Computed values

## PaCo₂Ni (P4/mmm, No. 123)
r2SCAN results
ρλ product along the least favorable axis: 15.6 ×10⁻¹⁶ Ω m²
transport spin polarization: -5 %

## Zr₅Fe₄Au (P4/mmm, No. 123)
r2SCAN results
ρλ product along the least favorable axis: 51.1 ×10⁻¹⁶ Ω m²

## SrNiPdAs₂ (I4/mmm, No. 139)
r2SCAN results
ρλ product along the least favorable axis: 58.2 ×10⁻¹⁶ Ω m²

## Ba₄PdAu (P4/mmm, No. 123)
r2SCAN results
ρλ product along the least favorable axis: 29.5 ×10⁻¹⁶ Ω m²

## scandium monoxide (ScO) (R3̄m, No. 166)
r2SCAN results
ρλ product along the least favorable axis: 251 ×10⁻¹⁶ Ω m²

## EuPb (P4/mmm, No. 123)
r2SCAN results
ρλ product along the least favorable axis: 122 ×10⁻¹⁶ Ω m²

## Mn₂RhN (R3m, No. 160)
r2SCAN results
ρλ product along the least favorable axis: 13.6 ×10⁻¹⁶ Ω m²

## LiUPuSe4 (Imma)
r²SCAN+rVV10 results
ρλ product along the least favorable axis: 435 ×10⁻¹⁶ Ω m²
transport spin polarization: 100 %

## MgAgAu6 (P-6m2)
r2SCAN results
ρλ product along the least favorable axis: 10.6 ×10⁻¹⁶ Ω m²

## La₂RhGe₆ (P3̄m1, No. 164)
r2SCAN results
ρλ product along the least favorable axis: 25.0 ×10⁻¹⁶ Ω m²

## Ag₂Nb₃TeS₆ (Amm2, No. 38)
r2SCAN results
ρλ product along the least favorable axis: 51.5 ×10⁻¹⁶ Ω m²

## Au₂Sn (Pnma, No. 62)
r2SCAN results
ρλ product along the least favorable axis: 12.9 ×10⁻¹⁶ Ω m²